First-principles data

B2GP-PLYP-D3(BJ)//ωB97X-D3(BJ) run on gas-phase dissociative electron attachment e⁻ + GeMe(OMe) → Ge(OMe) + CH3⁻ (remark: not checked against measurements) finished: 0 K thermochemical threshold energy = 2.80 eV
B2GP-PLYP-D3(BJ)//ωB97X-D3(BJ) run on the gas-phase dissociative ionization e⁻ + BF → B + F⁺ + 2 e⁻ (remark: not checked against measurements) finished: 0 K thermochemical threshold energy = 25.09 eV
ωB97M-V//ωB97X-D3(BJ) run on gas-phase dissociative electron attachment e⁻ + TiCp(NH2)2 → TiCp(NH2)⁻ + NH2 (remark: not checked against measurements; a ground state's spin is unsure; spin-contaminated) finished: 0 K thermochemical threshold energy = 3.86 eV
PBE0-D3(BJ)//ωB97X-D3(BJ) run on gas-phase dissociative ionization e⁻ + NEt3 → NEt2 + C2H5⁺ + 2 e⁻, parent molecule: triethylamine finished: 0 K thermochemical threshold energy = 11.13 eV
ωB97M-V//ωB97X-D3(BJ) run on reaction CHFClI(g) + e⁻ → CFClI⁺(g) + H(g) + 2e⁻ finished: 0 K thermochemical threshold energy = 11.90 eV
CCSD(T)//ωB97X-D3(BJ) run on gas-phase ion-pair formation e⁻ + EtSH → C2H5⁺ + SH⁻ + e⁻, parent molecule: ethanethiol (remark: not checked against measurements) finished: 0 K thermochemical threshold energy = 8.94 eV
B2GP-PLYP-D3(BJ)//ωB97X-D3(BJ) run on polar dissociation of an isolated SBr2 molecule to SBr⁺ and Br⁻ by electron impact (remark: not checked against measurements) finished: 0 K thermochemical threshold energy = 8.05 eV
PBE0-D3(BJ)//ωB97X-D3(BJ) run on gas-phase dissociative ionization e⁻ + HfCpCl2 → HfCl2⁺ + Cp + 2 e⁻ (remark: not checked against measurements) finished: 0 K thermochemical threshold energy = 12.09 eV
PBE0-D3(BJ)//ωB97X-D3(BJ) run on the gas-phase dissociative ionization e⁻ + CH2FI → CH2I + F⁺ + 2 e⁻ finished: 0 K thermochemical threshold energy = 21.94 eV
ωB97M-V//ωB97X-D3(BJ) run on the gas-phase dissociative ionization e⁻ + SbCl2I → SbCl2⁺ + I + 2 e⁻ (remark: not checked against measurements) finished: 0 K thermochemical threshold energy = 10.35 eV
r²SCAN-D4//ωB97X-D3(BJ) run on the gas-phase dissociative electron attachment e⁻ + SnCp → Sn⁻ + Cp (remark: not checked against measurements) finished: 0 K thermochemical threshold energy = 0.99 eV
B2GP-PLYP-D3(BJ)//ωB97X-D3(BJ) run on gas-phase dipolar dissociation e⁻ + FeH2(CO)2 → FeH2(CO)⁻ + CO⁺ + e⁻ (remark: not checked against measurements; spin-contaminated) finished: 0 K thermochemical threshold energy = 14.30 eV
ωB97M-V//ωB97X-D3(BJ) run on gas-phase dissociative ionization e⁻ + SnCl4(PMe3) → SnCl3(PMe3) + Cl⁺ + 2 e⁻ (remark: not checked against measurements) finished: 0 K thermochemical threshold energy = 16.37 eV
ωB97M-V//ωB97X-D3(BJ) run on the gas-phase ion-pair formation e⁻ + CH3CHF2 → CHF2⁺ + CH3⁻ + e⁻, parent molecule: 1,1-difluoroethane (remark: not checked against measurements) finished: 0 K thermochemical threshold energy = 12.68 eV
B2GP-PLYP-D3(BJ)//ωB97X-D3(BJ) run on the gas-phase dissociative electron attachment e⁻ + SiH3(OMe) → SiH3⁻ + OCH3 (remark: not checked against measurements) finished: 0 K thermochemical threshold energy = 3.45 eV
PBE0-D3(BJ)//ωB97X-D3(BJ) run on gas-phase ion-pair formation e⁻ + GeH2Ph → GeH2⁻ + Ph⁺ + e⁻ (remark: not checked against measurements) finished: 0 K thermochemical threshold energy = 9.79 eV
ωB97M-V//ωB97X-D3(BJ) run on gas-phase ion-pair formation e⁻ + InMeBr2 → InBr2⁻ + CH3⁺ + e⁻ (remark: not checked against measurements) finished: 0 K thermochemical threshold energy = 9.07 eV
PBE0-D3(BJ)//ωB97X-D3(BJ) run on the gas-phase dissociative ionization e⁻ + MoClBr → MoBr⁺ + Cl + 2 e⁻ (remark: not checked against measurements) finished: 0 K thermochemical threshold energy = 11.95 eV
PBE0-D3(BJ)//ωB97X-D3(BJ) run on the gas-phase dissociative electron attachment e⁻ + i-C3F7CN → CF3CF(CF2)CN + F⁻, parent molecule: heptafluoroisobutyronitrile (remark: not checked against measurements) finished: 0 K thermochemical threshold energy = 1.89 eV
r²SCAN-D4//ωB97X-D3(BJ) run on gas-phase dissociative electron attachment e⁻ + RhMe(CO)4 → Rh(CO)4 + CH3⁻ (remark: not checked against measurements) finished: 0 K thermochemical threshold energy = 1.96 eV
PBE0-D3(BJ)//ωB97X-D3(BJ) run on the gas-phase dissociative electron attachment e⁻ + SeCl2 → SeCl⁻ + Cl (remark: not checked against measurements) finished: 0 K thermochemical threshold energy = 0.17 eV
CCSD(T)//ωB97X-D3(BJ) run on reaction SiH2(CO)(g) + e⁻ → SiH2⁺(g) + CO(g) + 2e⁻ (remark: not checked against measurements) finished: 0 K thermochemical threshold energy = 10.03 eV
r²SCAN-D4//ωB97X-D3(BJ) run on reaction VO(OH)3(g) + e⁻ → V(OH)3⁺(g) + O(g) + 2e⁻ (remark: not checked against measurements) finished: 0 K thermochemical threshold energy = 13.98 eV
ωB97M-V//ωB97X-D3(BJ) run on gas-phase negative ion formation via e⁻ + ReO3Br → ReO2Br⁻ + O (remark: not checked against measurements; unsure, as CCSD(T) disagrees) finished: 0 K thermochemical threshold energy = 3.11 eV